Calculated properties

When Hf3ZrMo4Si4 (space group #6) is calculated with HSE06 (remark: doubtful: it includes the strain energy of another functional's geometry), the heat of formation is -0.78 eV atom⁻¹.
When YbCuSb2 (space group #129) is calculated with MACE-MPA-0 (machine-learned potential), the heat of formation is -0.52 eV atom⁻¹.